compound; space group; case; functional; remark; result
cubic ZrAgZn₂; #225; (1 1 0) surface, 9.0 Å thick film; r2SCAN+SOC; -; mean density of states in a window of roughly ±0.2 eV centred on EF 0.469 states/eV per atom
ScPd₂Sn; -; slab cut parallel to the (101̄0) plane, ca. 12 Å thick, in the ordered crystal's own setting, outermost Pd sites occupied by Ni; DFT-PBEsol; -; mean density of states in a window of roughly ±0.2 eV centred on EF 0.614 states/eV per atom
hexagonal Zr₃Pt₂AuAl₃; #189; (101̄0) surface, 11.8 Å thick film; SOGGA; -; mean density of states in a window of roughly ±0.2 eV centred on EF 0.607 states/eV per atom
Ag3O4; P21/c; (010) surface, 4.6 Å film; vdW-DF-C09; -; mean density of states in a window of roughly ±0.2 eV centred on EF 0.872 states/eV per atom
tetragonal Zr₂PtGe₂; #127; -; optB88-vdW; -; mean density of states in a window of roughly ±0.2 eV centred on EF 0.509 states/eV per atom
Ta₁₀Nb; -; slab cut parallel to the (001) plane, ~7 Å slab cut parallel to {510} of the cubic parent structure, with W occupying the outermost Ta sites; DFT (LDA); -; mean density of states in a window of roughly ±0.2 eV centred on EF 0.994 states/eV per atom
orthorhombic AgIn₅; #65; -; DFT (r2SCAN); -; mean density of states in a window of roughly ±0.2 eV centred on EF 0.401 states/eV per atom
SrPtAuSn₂; -; slab cut parallel to the (100) plane, ca. 9 Å thick, in the ordered crystal's own setting, outermost Sn sites occupied by Pb; DFT-PBEsol; doubtful; mean density of states in a window of roughly ±0.2 eV centred on EF 0.490 states/eV per atom
trigonal NiAl₅; #164; (112̄0) surface, 4.2 Å thick film; DFT (r2SCAN); doubtful; mean density of states in a window of roughly ±0.2 eV centred on EF 0.466 states/eV per atom
tetragonal V₅MnFe₄; #123; -; DFT (r2SCAN); doubtful; "mean density of states in a window of roughly ±0.2 eV centred on EF 0.690 states/eV per atom; spin polarization around the Fermi energy 29.40 %; maximum spin magnetic moment on a single atom 2.903 μB"
tetragonal Hf₂PdGe₂; #127; (1 0 0) surface, 9.8 Å thick film; hybrid DFT (HSE06); -; mean density of states in a window of roughly ±0.2 eV centred on EF 0.441 states/eV per atom
tetragonal RuPtNi₃Al₅; #99; (1 1 0) surface, 6.3 Å thick film; HSE12; -; mean density of states in a window of roughly ±0.2 eV centred on EF 0.337 states/eV per atom